According to RPBE + defect scattering theory, v_Cu in copper dialuminide [I4/mcm] (remark: not checked against measurements) has an isotropic average of the dilute-limit defect resistivity per at.% of 2.03 μΩ cm per at.%.